- YMg3Zn8 (space group R3m): r²SCAN (remark: metallic, and in good metals electrons carry most of the heat) bulk over shear modulus 1.81, longitudinal sound speed 4.80 km/s, transverse sound speed 2.71 km/s, mean sound speed 3.01 km/s, Debye temperature 350 K, minimum lattice thermal conductivity 0.86 W/(m K)